With optB88-vdW//r2SCAN+rVV10, we obtain for trihydrido(trimethylamine)aluminium adsorbed on a full inhibitor layer of (dimethylamino)trimethylsilane (bound by SiMe3(NMe2) + H* → SiC3H9* + C2H7N; 2.8 per nm²) on a-SiO2 (4.1 OH/nm²) (simulation cell cross-section 1.45 nm²) (remark: not checked against measurements; one patch of a glass that a learned potential made; the slab has a lower form) a molecular adsorption energy (negative if bound) of -0.60 eV.
Calculations on H2 adsorbed on a-WO3:OH (4.1 nm⁻², W native-oxide model) after MoOF4 chemisorption, O-H* + MoOF4 → O-MoOF3* + HF (simulation cell cross-section 1.46 nm²) with HSE06-D3(BJ)//r2SCAN+rVV10 (remark: not checked against measurements; one patch of a glass that a learned potential made; the precursor's own reaction is doubtful) yield a molecular adsorption energy (negative if bound) of -0.03 eV.